{"compound": "PdPt", "space_group": "R-3m", "system": "no spin", "method": "r²SCAN", "crystal density [g/cm3]": 16.55, "E_coh [eV per atom]": 4.88, "total density of states (TDOS) at E_F [per eV per atom]": 2.134}
{"compound": "KRh2ZnAs", "space_group": "I4/mmm", "method": "r2SCAN+rVV10", "crystal density [g/cm3]": 6.65, "E_coh [eV per atom]": 3.95, "total density of states (TDOS) at E_F [per eV per atom]": 0.62}
{"compound": "HfZr2", "space_group": "C2/m", "method": "r²SCAN", "crystal density [g/cm3]": 8.63, "E_compound − E_competing phases [meV per atom]": 40, "E_coh [eV per atom]": 5.90, "total density of states (TDOS) at E_F [per eV per atom]": 0.73}
{"compound": "ErHS", "space_group": "P4/nmm", "method": "r²SCAN", "crystal density [g/cm3]": 7.48}
{"compound": "ZrNBr", "space_group": "R-3m", "method": "r2SCAN+rVV10", "crystal density [g/cm3]": 5.47, "E_compound − E_competing phases [meV per atom]": -189, "E_coh [eV per atom]": 6.03}
{"compound": "Ca3Si4", "space_group": "Imma", "method": "r²SCAN", "crystal density [g/cm3]": 2.49, "E_compound − E_competing phases [meV per atom]": 15, "E_coh [eV per atom]": 4.08, "total density of states (TDOS) at E_F [per eV per atom]": 0.32}
{"compound": "Li5Pb2Cl13", "space_group": "P-1", "method": "r2SCAN+rVV10", "crystal density [g/cm3]": 3.33, "E_compound − E_competing phases [meV per atom]": 57, "E_coh [eV per atom]": 3.05}
{"compound": "Dy3Ni6Si2", "space_group": "Im-3m", "method": "r²SCAN", "crystal density [g/cm3]": 9.04, "E_compound − E_competing phases [meV per atom]": -13, "total density of states (TDOS) at E_F [per eV per atom]": 0.26}
{"compound": "LaPd", "space_group": "Fm-3m", "system": "no spin", "method": "r²SCAN", "crystal density [g/cm3]": 7.45, "E_coh [eV per atom]": 4.79, "total density of states (TDOS) at E_F [per eV per atom]": 0.587}
{"compound": "SmCo2Ni2Sb", "space_group": "Cmmm", "method": "r²SCAN", "crystal density [g/cm3]": 8.80, "E_compound − E_competing phases [meV per atom]": 246, "total density of states (TDOS) at E_F [per eV per atom]": 0.67}
{"compound": "Pr2Ni2Sn", "space_group": "Immm", "method": "r²SCAN", "crystal density [g/cm3]": 7.89, "E_compound − E_competing phases [meV per atom]": 48, "total density of states (TDOS) at E_F [per eV per atom]": 0.66}
{"compound": "Ba2AuAl", "space_group": "Amm2", "method": "r²SCAN", "crystal density [g/cm3]": 5.82, "E_compound − E_competing phases [meV per atom]": 47, "E_coh [eV per atom]": 3.27, "total density of states (TDOS) at E_F [per eV per atom]": 0.70}
{"compound": "HfZrBi", "space_group": "P4/nmm", "method": "r2SCAN+rVV10", "crystal density [g/cm3]": 10.87, "E_compound − E_competing phases [meV per atom]": 137, "E_coh [eV per atom]": 5.29, "total density of states (TDOS) at E_F [per eV per atom]": 0.92}
{"compound": "CsPbBiF6", "space_group": "P2_1/m", "method": "r²SCAN", "crystal density [g/cm3]": 6.42, "E_coh [eV per atom]": 3.91}
{"compound": "CuPt-ordered Ga2AsP", "space_group": "R3m", "method": "optB86b-vdW", "crystal density [g/cm3]": 4.67, "E_compound − E_competing phases [meV per atom]": 10}
{"compound": "Cu2HgSnS4", "space_group": "I-42m", "method": "r²SCAN", "crystal density [g/cm3]": 5.59, "E_compound − E_competing phases [meV per atom]": 6, "E_coh [eV per atom]": 3.30, "total density of states (TDOS) at E_F [per eV per atom]": 0.00, "measured": "density = 5.66 g/cm³ (tetragonal, calculated from X-ray cell)"}
{"compound": "BaLaAl4", "space_group": "P6/mmm", "method": "r²SCAN", "crystal density [g/cm3]": 3.71, "E_compound − E_competing phases [meV per atom]": 34, "E_coh [eV per atom]": 3.78, "total density of states (TDOS) at E_F [per eV per atom]": 0.50}
{"compound": "Ta3BBi", "space_group": "Cmcm", "system": "no spin", "method": "r2SCAN+rVV10", "crystal density [g/cm3]": 14.29, "E_coh [eV per atom]": 7.08, "total density of states (TDOS) at E_F [per eV per atom]": 0.462}
{"compound": "RbYCu2Sb2", "space_group": "P-3m1", "method": "r²SCAN", "crystal density [g/cm3]": 5.64, "E_compound − E_competing phases [meV per atom]": -1, "E_coh [eV per atom]": 3.62, "total density of states (TDOS) at E_F [per eV per atom]": 0.18}
{"compound": "BaTa2O3(AsO4)2", "space_group": "R32", "method": "r²SCAN", "crystal density [g/cm3]": 5.86, "E_compound − E_competing phases [meV per atom]": -15, "E_coh [eV per atom]": 5.89}
{"compound": "UAl2Si2", "space_group": "P-3m1", "method": "r²SCAN", "crystal density [g/cm3]": 5.74, "E_coh [eV per atom]": 4.62, "total density of states (TDOS) at E_F [per eV per atom]": 0.516}
{"compound": "CsNi2Sn6", "space_group": "P4/mbm", "method": "PBE", "crystal density [g/cm3]": 6.37, "E_coh [eV per atom]": 3.42, "total density of states (TDOS) at E_F [per eV per atom]": 0.48}
{"compound": "AcCBr", "space_group": "C2/m", "method": "r2SCAN+rVV10", "crystal density [g/cm3]": 6.44, "E_compound − E_competing phases [meV per atom]": 6, "E_coh [eV per atom]": 5.60, "total density of states (TDOS) at E_F [per eV per atom]": 0.36}
{"compound": "defect chalcopyrite zinc gallium sulfide", "method": "r2SCAN+rVV10", "crystal density [g/cm3]": 3.84, "E_coh [eV per atom]": 3.76, "measured": "density = 3.8 g/cm³ (thiogallate)"}
{"compound": "Nd4HfTi3O14", "space_group": "R-3m", "method": "r²SCAN", "crystal density [g/cm3]": 6.61}
{"compound": "La3CuGeS7", "space_group": "P6_3", "method": "r²SCAN", "crystal density [g/cm3]": 4.69, "E_compound − E_competing phases [meV per atom]": -59, "E_coh [eV per atom]": 5.16}
{"compound": "YSiAs2F13", "space_group": "P1", "method": "r²SCAN", "crystal density [g/cm3]": 3.67, "E_compound − E_competing phases [meV per atom]": 80, "E_coh [eV per atom]": 4.58}
{"compound": "CuCr2O7", "space_group": "C2/c", "method": "r2SCAN+U", "crystal density [g/cm3]": 2.98, "E_compound − E_competing phases [meV per atom]": 15}
{"compound": "LiPt", "space_group": "P-6m2", "method": "PBE", "crystal density [g/cm3]": 12.03, "E_compound − E_competing phases [meV per atom]": -121, "E_coh [eV per atom]": 4.19, "total density of states (TDOS) at E_F [per eV per atom]": 0.31}
{"compound": "Na3Li(CO3)2", "space_group": "C2/m", "method": "r²SCAN", "crystal density [g/cm3]": 2.62, "E_compound − E_competing phases [meV per atom]": 16, "E_coh [eV per atom]": 4.98}
{"compound": "Ba2ThP2", "space_group": "P-3m1", "method": "r2SCAN+rVV10", "crystal density [g/cm3]": 5.14, "E_coh [eV per atom]": 4.88, "total density of states (TDOS) at E_F [per eV per atom]": 0.531}
{"compound": "Pb3ZnGe3Si2O14", "space_group": "P321", "method": "r²SCAN", "crystal density [g/cm3]": 6.48, "E_compound − E_competing phases [meV per atom]": 33, "E_coh [eV per atom]": 5.05}